DFT results

Calculations on γ′-Fe4N (space group Pm-3m) (NSP calculation) with DFT-PBEsol (remark: doubtful: it includes the strain energy of another functional's geometry) yield an energy relative to the ferromagnetic start of 255.9 meV per Fe atom.
Calculations on Al3NPAs (space group P3m1) with DFT-PBEsol yield a volume of 18 Å³/atom.